DFT results

r²SCAN gives Pb2Fe2OS2F2 in I4/mmm, no. 139 (-2% biaxial strain in the (001) plane) (remark: doubtful: the run may have ended in a false, metastable or unconverged electronic or spin state) a DOS near EF (about ±0.2 eV) of 0.222 states/eV per atom and a spin polarization P close to the Fermi level of -99.00 %.
LDA gives CaNiLiGa in R3m (on the lattice of SrNiLiGa) a DOS near EF (about ±0.2 eV) of 0.662 states/eV per atom.
r²SCAN predicts that Nb5AlC2 in P-6m2, no. 187 has a DOS near EF (about ±0.2 eV) of 0.568 states/eV per atom.
HSE06 predicts that WRuNi2 in I-4m2, no. 119 has a DOS near EF (about ±0.2 eV) of 0.476 states/eV per atom and an average electron speed at the Fermi level of 4.868 10⁵ m/s.
rev-vdW-DF2 predicts that A15 Nb3Sn in Pm-3n, no. 223 (remark: doubtful: the average over energy may be far from the value at the Fermi level itself, and can even change the other way) has a DOS near EF (about ±0.2 eV) of 1.522 states/eV per atom.
MS-B86bl predicts that CuO in P42/mmc, no. 131 has a DOS near EF (about ±0.2 eV) of 0.531 states/eV per atom and an average electron speed at the Fermi level of 3.114 10⁵ m/s.
r²SCAN gives ZrPdIn5 in P4/mmm, no. 123 a DOS near EF (about ±0.2 eV) of 0.405 states/eV per atom.
PBEsol gives TiTa2C2 in Immm, no. 71 (on the lattice of HfTa2C2) a DOS near EF (about ±0.2 eV) of 0.374 states/eV per atom.